Simulation summary

1. CrRuNbSe$_6$ (Pca2$_1$, #29): the learned potential PET-OMATPES, at its own relaxed structure and not DFT's MLIP-relaxed volume 19.63 A^3/atom, E$_f$ (MLIP energies, MLIP-relaxed geometries) -0.584 eV per atom, ΔE$_{MLIP}$ vs. competing phases (all phases MLIP-relaxed) 183 meV/atom
2. CsBiSe2 (R-3m): DD-r2SCANH with spin-orbit coupling lowest direct band-to-band transition energy minus band gap in DD-r2SCANH 0.31 eV
3. CuZn (P2$_1$3, #198): r²SCAN mass per unit volume 8.36 g/cm3, decomposition energy ΔE$_d$ (compound minus competing phases) 62 meV/atom, atomization energy per atom 2.73 eV per atom, DOS(E$_F$) 0.29 per eV per atom [observed: CuZn (zhanghengite, Pm-3m): density = 8.32 g/cm³ (calculated from X-ray cell)]
4. Cr$_4$Si (R$\bar{3}$m, #166): r²SCAN mass per unit volume 6.66 g/cm3, atomization energy per atom 3.81 eV per atom, DOS(E$_F$) 0.591 per eV per atom
5. Ni$_2$Sb$_2$Te$_5$ (P3m1, #156): r2SCAN+rVV10 E$_{form}$ -0.2 eV per atom
6. LiSi$_3$BO$_8$ (P$\bar{1}$, #2): G0W0 with the Bethe-Salpeter equation (from r2SCAN) (remark: estimated for the indirect exciton, with the direct one at 8.65 eV) calculated E$_g$^opt (G0W0+BSE) 8.52 eV
7. BaOsO$_3$ (Pm$\bar{3}$m, #221), without spin polarization: r²SCAN shear modulus G 34.9 GPa, modulus of elasticity 99 GPa
8. Cs$_2$IF (R$\bar{3}$m, #166): diffusion Monte Carlo on cohesion (with LDA's fixed nodes) cohesive energy E$_{coh}$ from diffusion quantum Monte Carlo 3.24 eV per atom
9. SnGe$_2$Sb (P$\bar{3}$m1, #164): r2SCAN+rVV10 E$_{form}$ 0.0 eV per atom
10. MgCd$_3$Te$_4$ (P$\bar{4}$3m, #215): HSE calculated VBM–CBM gap 2.0 eV
11. CdOI$_2$ (R3m, #160): r2SCAN+rVV10 mass per unit volume 5.96 g/cm3, decomposition energy ΔE$_d$ (compound minus competing phases) 217 meV/atom, atomization energy per atom 2.24 eV per atom, DOS(E$_F$) 0.22 per eV per atom
12. Cs$_2$Au$_3$SnBi (R3m, #160): HSE calculated VBM–CBM gap 0.0 eV